DFT results

[r²SCAN] Cl substituting for Si at the (112)[1-10] symmetric tilt grain boundary in C11b MoSi2, substituting on the most compressed Si site, one solute atom per 0.82 nm² (remark: not checked against measurements): segregation energy from substitutional solution in the MoSi2 bulk (negative when the solute is bound) = 0.09 eV